| crystal | case | method | remark | result |
|---|---|---|---|---|
| gas-phase reaction Ga(CF3)3 → Ga(CF3)2 + CF3 | - | a collision-limit estimate on CCSD(T)//PBE0-D3(BJ) | not checked against measurements | log10 of an upper bound on the high-pressure rate constant in s⁻¹ (200 °C) -12.4; log10 of an upper bound on the high-pressure rate constant in s⁻¹ (300 °C) -6.8; log10 of an upper bound on the high-pressure rate constant in s⁻¹ (400 °C) -2.8 |
| fluorinated silicate glass (SiOF) containing 7 at.% F (Si$_{36}$F$_8$O$_{68}$ cell) | reaction Si-O + H2O → Si-OH + H-O of one molecule with one Si-O bond, site selected as typical, Si–O distance 1.63 Å, first shell of 4 O for the attacked Si and 2 Si for the leaving O, Si–O–Si = 130° | r²SCAN+rVV10 | the glass is a bond-switching model | zero-point correction to the energy of the molecule beside the bond before it reacts (relative to the free gas and the empty glass) 0.14 eV; zero-point correction to the transition-state energy (relative to the free gas and the empty glass) 0.01 eV; zero-point correction to the reaction energy (from the free gas and the empty glass) 0.12 eV |
| a-Ta$_2$O$_5$ with an OH site density of 4.7 sites/nm² | reaction O-H* + Ru(EtCp)2 → O-Ru(EtCp)* + EtCpH (Ru(EtCp)2 = bis(ethylcyclopentadienyl)ruthenium) at a full inhibitor layer of acetic acid (bound by AcOH + OH* → C2H3O2* + H2O; 3.9 per nm²), less one molecule per cell,, 1.27 nm² surface unit cell | HSE06-D3(BJ)//r²SCAN+rVV10 | not checked against measurements; one patch of a glass that a learned potential made; other bonds change too; the slab has a lower form | reaction energy (from the separated reactants to the adsorbed products) 0.07 eV; reaction energy (from the separated reactants to the separated products) 1.30 eV |
| gas-phase dissociative ionization e⁻ + BMe(OH) → B(OH)⁺ + CH3 + 2 e⁻ | - | PBE0-D3(BJ)//ωB97X-D3(BJ) | not checked against measurements | thermochemical threshold energy at 0 K 12.10 eV |
| bare Ru(0001) | reaction Ru(tmm)(CO)3 → C7H5O3Ru* + H* (by C-H scission; Ru(tmm)(CO)3 = tricarbonyl(trimethylenemethane)ruthenium) at a full inhibitor layer of CF3COOH (bound by CF3COOH → C2O2F3* + ½ H2; 6.3 per nm²), 1.57 nm² cell | rev-vdW-DF2//r²SCAN+rVV10 | not checked against measurements; a surface atom is drawn up, over an unknown barrier; from a constrained structure, not a true saddle; the inhibitors move aside, over an unknown barrier | transition-state energy (relative to the separated reactants) 7.11 eV; activation barrier (from the adsorbed state) 7.37 eV; shift of the transition-state energy by the inhibitor (inhibited less uninhibited surface, each at its best site) 10.14 eV |
| gaseous tetrakis(isocyanato)silane (Si(NCO)4) | Si atom (bonded to 4 N), gas phase, single molecule | PBEsol ΔSCF on r²SCAN+rVV10 geometries | - | core-level Si 2p3/2 binding energy (from the vacuum level, calibrated to one measured line) 109.56 eV; core-level Si 2p3/2 binding-energy shift (relative to Si bonded to 4 H in gaseous SiH4) 2.46 eV |
| InGaZnO$_4$ (amorphous, low density, 4.75 g/cm³) | O atom (bonded to 1 In, 1 Ga and 1 Zn at 1.87 to 2.07 Å), sample 2, generated by quenching, no defect introduced | HSE06 on r²SCAN geometries | such values missed their lab check; a learned potential made the glass | quadrupole coupling C_Q of ¹⁷O 5.65 MHz |
| gas-phase dissociation AlH3(PMe3)⁺ (in loosely held pieces) → AlH2(PMe3)⁺ + H | - | ωB97M-V//ωB97X-D3(BJ) | not checked against measurements | dissociation energy at 0 K 0.97 eV |
| 4H-SiC | point defect $\mathrm{Mg_{i}}$, lowest-energy structure on the migration pathway | r²SCAN | not checked against measurements | relaxation volume (charge +2, Fermi level at the valence band top) 10.6 Å³; relaxation volume (charge +2, Fermi level at the conduction band bottom) 11.3 Å³ |
| Al/Ni-terminated NiAl(110) surface with adsorbed Al(CH$_3$CH(CH$_2$)CH$_3$)2F | - | r²SCAN+rVV10//rev-vdW-DF2 | the same calculation in rev-vdW-DF2 missed its lab check | adsorption energy (negative if bound) -1.92 eV; formation energy (against Al(s), CH4(g), HF(g) and H2(g)) 2.50 eV |
| β-Si$_3$N$_4$ | $\mathrm{C_{Si}}$–$\mathrm{P_{Si}}$, charge -1, C1 symmetry, atom: the defect's C, with 3 N and 1 Si as neighbours | r²SCAN | - | on-site force constant (stiffest axis, with all other atoms held) 31.1 eV/Å²; on-site force constant (middle axis, with all other atoms held) 23.3 eV/Å²; on-site force constant (softest axis, with all other atoms held) 20.6 eV/Å² |
| glassy Ga$_2$O$_3$ | Ga atom (bonded to 5 O; 3.48 Å from the defect) at an O vacancy (charge +2; the missing O was bonded to 3 Ga; nearest metals Ga at 2.2 Å, Ga at 2.4 Å, Ga at 2.7 Å, Ga at 3.4 Å and Ga at 3.5 Å) | LAK on r²SCAN geometries | such values missed their lab check; a learned potential made the glass | quadrupole coupling C_Q of ⁷¹Ga -10.1 MHz |
| monoclinic HfO$_2$, space group P21/c, doped with lutetium (6.25% of cation sites) and containing 1.56% compensating oxygen vacancies | on a (001) polar-phase template at 0% epitaxial strain, in its own energetically favored orientation, one Hf$_{30}$Lu$_2$O$_{63}$ quasirandom configuration | GGA-PBEsol | not checked against measurements | shortest edge of the pseudocubic cell 5.028 Å; middle edge of the pseudocubic cell 5.236 Å; longest edge of the pseudocubic cell 5.273 Å |
| solid Li8(OtBu)8 | molecular crystal, space group I-4, 1 formula unit per primitive cell | rev-vdW-DF2 | the crystal's structure is less sure, from a coarse mesh | density 1.036 g/cm³; lattice constant a 12.798 Å; lattice constant c 12.531 Å; lowest optical phonon wavenumber at Γ 39 cm-1 |
| aqueous conversion of [BaF(OH)(H2O)7] (distorted tricapped trigonal prismatic, singlet) to [BaF(OH)(H2O)5] (capped trigonal prismatic, singlet) | mass-balanced with liquid-phase water | ωB97M-V/SMD//B3LYP-D4 with no outer waters | not checked against measurements | standard Gibbs energy change at 25 °C -6.6 kJ/mol |
| amorphous In-Ga-Zn-O (In:Ga:Zn = 1:1:2) | Zn atom (bonded to 4 O; 3.39 Å from the defect) at interstitial H (charge -1; as H on metal; nearest metals Zn at 1.7 Å, In at 2.0 Å, Zn at 2.5 Å, Ga at 3.1 Å and Zn at 3.1 Å) | r²SCAN | such values missed their lab check; a learned potential made the glass; usually not the lowest form at this charge | quadrupole coupling C_Q of ⁶⁷Zn 29.7 MHz; field-gradient asymmetry η 0.33 |